First-principles data

crystal & space group & system & method & remark & result \\
\hline
stack of monoclinic HfO2(010) between W(110) electrodes & - & interface 2 & DFT (r2SCAN) & one small model of the interface; the same calculation in HSE06 failed its lab check on electron barriers & hole Schottky barrier height at the metal/oxide interface 3.14 eV \\
gas-phase dissociative ionization e⁻ + Ru(CO)(CNMe) → Ru(CNMe)⁺ + CO + 2 e⁻ & - & CNMe: methyl isocyanide & B2GP-PLYP-D3(BJ)//ωB97X-D3(BJ) & not checked against measurements; a ground state's spin is unsure & 0 K thermochemical limit for the reaction 8.71 eV \\
ZrCp(NMe2)3 adsorbed on fluorinated monoclinic HfO2(001), with 7.6 bridging F per nm² & - & coverage 0.95 per nm², intact & ωB97M-V//r2SCAN+rVV10 & not checked against measurements; one of several forms of this termination; the surface is metastable, as it has a lower form & adsorption energy (negative if bound) -2.88 eV \\
hydroxylated anatase TiO2(001), with 4.7 terminal OH per nm², after replacing 4.7 OH per nm² by Cl & - & 1.28 nm² cell & r2SCAN+rVV10 & - & N_broken (back bonds, per cell) 0.0 \\
fluorine-functionalized amorphous SiO2 at a coverage of 4.1 F/nm² & - & reaction F* + BuSH → SBu* + HF (BuSH = butanethiol), 1.45 nm² cell & HSE06-D3(BJ)//r2SCAN+rVV10 & not checked against measurements; one patch of a glass that a learned potential made; the slab has a lower form & E(adsorbed products) − E(separated reactants) 0.15 eV; reaction energy to the fully separated products, referenced to the separated reactants 0.42 eV; product desorption energy 0.27 eV \\
reduced-density amorphous InGaZnO4 (ρ = 5.53 g cm⁻³) & - & In atom (neighbours O at 2.04, 2.15, 2.22 and 2.35 Å; H at 1.72 Å; nearest metal Ga at 3.29 Å; 1.72 Å from the defect) at interstitial H (charge -1; as H on metal; nearest metals In at 1.7 Å, Zn at 2.7 Å, In at 2.7 Å, Zn at 3.9 Å and Ga at 3.9 Å) & LAK ΔSCF on r2SCAN geometries & not checked against measurements; a learned potential made the glass; usually not the lowest form at this charge; includes a lasting rearrangement of the glass; without the cell's charged background, about 0.2 eV higher per unit of positive charge & XPS chemical shift ΔEb of the In 3d level relative to its mean in the defect-free film 0.02 eV \\
freestanding HfO2 membrane with (101) faces and 6 cation layers, derived from the tetragonal P42/nmc polymorph & - & indexed on a 3.6 × 3.6 × 5.2 Å cell, bare, doped with 1 Si for Hf per 45 Å² cell, dopants in the second cation layer & PBEsol on r2SCAN+rVV10 geometries & not checked against measurements & ΔE_sol (reactant α-cristobalite, product m-HfO2) 0.625 eV per Si; change in vacuum-level offset upon doping (face nearer the dopants minus far face) 0.17 eV \\
bare (111)-oriented gold surface & - & ordered monolayer of the phosphonic acid C12H27O3P (R-PO(OH)2 → RPO3H* + ½ H2, R = dodecyl), 3.43 molecules per nm², 1 per cell & optB88-vdW on rev-vdW-DF2 geometries & not checked against measurements; noisy by about 0.05 eV; without the herringbone reconstruction & work function of the unfunctionalized surface 5.47 eV \\
individual Cu ad-atom on Cu(100) whose topmost layer has one in four atoms replaced by Ag & - & - & transition-state theory on RPBE with r2SCAN+rVV10's prefactor & not checked against measurements; the added element's arrangement is assumed; the prefactor is assumed, and may be tenfold off & single-path rate of place exchange between adatom and surface atom at 25 °C 150000 s⁻¹; single-path rate of place exchange between adatom and surface atom at 100 °C 4.8e+06 s⁻¹; single-path rate of place exchange between adatom and surface atom at 250 °C 2.6e+08 s⁻¹; single-path rate of place exchange between adatom and surface atom at 400 °C 2.3e+09 s⁻¹ \\
β-Si3N4(0001) slab with coverages of 6.0 nm⁻² for Si-H and 6.0 nm⁻² for NH & - & RuO4 adsorbed, 1.50 nm² cell, gas at 10 Pa & transition-state theory on rev-vdW-DF2//r2SCAN+rVV10 & not checked against measurements; an electron probably moves on adsorption & log10 of the equilibrium fractional coverage of the molecular (non-dissociated) precursor state at 250 °C, ignoring its reactions -7.4 \\
m-Hf0.5Zr0.5O2 (101) slab in vacuum (P21/c, 7 cation layers) & - & Hf and Zr in alternate planes, bare & r2SCAN on r2SCAN+rVV10 geometries & not checked against measurements & surface energy (mean of both faces) 1.78 J/m²; ΔE_tot w.r.t. the bulk P21/c phase 652.2 meV per cation; magnitude of the vacuum-level offset between the two faces 0.02 eV \\
otherwise H-passivated Si(110) surface & - & reaction CH3* + H* → CH4(g) (recombinative desorption) at two bonded surface atoms (Si-CH3 and Ge-H), 1.25 nm² cell & RPBE//r2SCAN+rVV10 & r2SCAN+rVV10 missed its lab check on barriers; a higher saddle may lie on the way & ΔE‡ 2.45 eV; Eb,rev referenced to the adsorbed products 1.51 eV \\
gas-phase ion-pair formation e⁻ + 4-ClC6H4NH2 → C6H5ClN⁺ (SMILES [NH]c1ccc(Cl)cc1) + H⁻ + e⁻ & - & parent molecule: 4-chloroaniline & r2SCAN-D4//ωB97X-D3(BJ) & not checked against measurements & 0 K thermochemical limit for the reaction 10.96 eV \\
monoclinic (P21/c) HfO2 with Lu on 3.12% of the cation sites and Ta on 3.12% of the cation sites & - & stress-free, one quasi-random Hf30LuTaO64 cell & r2SCAN+rVV10 & - & effective coordination number of Lu 6.8; mean bond distance of Lu to its bonded neighbours 2.216 Å; effective coordination number of Hf 6.7; mean bond distance of Hf to its bonded neighbours 2.126 Å; effective coordination number of Ta 6.6; mean bond distance of Ta to its bonded neighbours 2.043 Å \\
wurtzite-structure AlN with 8.33% of its cation sites occupied by In & - & (0001) film at +3% biaxial strain, one quasi-random Al44In4N48 cell & r2SCAN+rVV10 & this method missed its lab check & thickness-mode electromechanical coupling coefficient kt² 13.9 % \\
rhodium aluminide (RhAl) & Pm-3m & suspended 0.57 nm diameter [110]-oriented nanowire, 8 atoms per repeat, as Al4Rh4 & RPBE on rescaled r2SCAN geometries & this method missed its lab check on elements' work functions & work function Φ 4.20 eV \\
polar Pca2₁ ZrO2 with cation-site fractions of 3.12% Y and 3.12% Ta & - & stress-free, one quasi-random Zr30YTaO64 cell, uniform polarization reversal through the tetragonal structure & DFT (r2SCAN) & the same calculation in r2SCAN+rVV10 missed its lab check; real films switch at far lower fields & theoretical intrinsic coercivity from the steepest slope of the polarization-reversal path, forward 9.9 MV/cm; Ec,int from the path's maximum slope, backward direction 9.8 MV/cm \\
amorphous TiSi2O6 & - & reaction Ti-O + H2O → Ti-OH + H-O of one molecule with one Ti-O bond, at one 1.81 Å bond picked as typical, with the attacked Ti bonded to 4 O, and the leaving O to 1 Si and 1 Ti at an angle of 155° to the bond & PBE0-D3(BJ) on r2SCAN+rVV10 geometries & not checked against measurements; a learned potential made the glass; other bonds change too; the search is unsure in glasses with a metal & relative energy ΔE of the reactant complex (free gas + empty glass = 0) -0.35 eV \\
the reaction HCOOH* → HCOO* + H* on Ru(0001) precovered with 9.8 CO per nm² & - & 1.02 nm² cell & RPBE//rev-vdW-DF2 & not checked against measurements & ΔEr (each adsorbed species calculated separately) 0.02 eV \\
single gas-phase pair of neutral He and Mo atoms & - & lowest electronic state found, relative to the separate atoms & scalar-relativistic PBE0 & not checked against measurements & potential energy of interaction with the atoms 0.7 Å apart 73.45 eV; potential energy of interaction with the atoms 0.8 Å apart 46.40 eV; potential energy of interaction with the atoms 0.9 Å apart 30.15 eV; potential energy of interaction with the atoms 1 Å apart 19.69 eV; potential energy of interaction with the atoms 1.1 Å apart 12.95 eV; potential energy of interaction with the atoms 1.2 Å apart 8.631 eV \\
gas-phase dissociative electron attachment e⁻ + Y(MeCp) → Y + MeCp⁻ & - & - & B2GP-PLYP-D3(BJ)//ωB97X-D3(BJ) & not checked against measurements; a ground state's spin is unsure; an atom's spin-orbit lowering may be too small & 0 K thermochemical limit for the reaction 2.50 eV \\
first transition state in the aqueous cleavage of the Si-N bond of Si(NH2)F2-NHSiH3 (a cluster model of silicon nitride) by HF with H3O⁺ & - & 3 further explicit waters, etchant at 1 mol/L, its parts already together, associative path; at this point: Si-O forms and H transfer & B3LYP-D4/C-PCM & - & interatomic distance r(Si-N) for the bond to the departing group 1.675 Å; magnitude of the imaginary frequency ν‡ 155 cm-1; forming Si–O bond distance 2.331 Å; forming bond–leaving group bond angle 86 ° \\
e + TaCl4(NH2) → Cl + TaCl3(NH2)+ + 2e (dissociative ionization, gas phase) & - & - & ωB97M-V//ωB97X-D3(BJ) & not checked against measurements & 0 K thermochemical limit for the reaction 10.64 eV \\
ferroelectric lithium tantalate & - & Na interstitial (Na_i), with the pure elements as reservoirs & r2SCAN with HSE06 band edges & a lower state may be missing; the guest may have taken a host atom's site; not checked against measurements & formation energy ΔEf with the Fermi level at the center of the bandgap -1.43 eV; most stable charge state with the Fermi level at midgap 1 e \\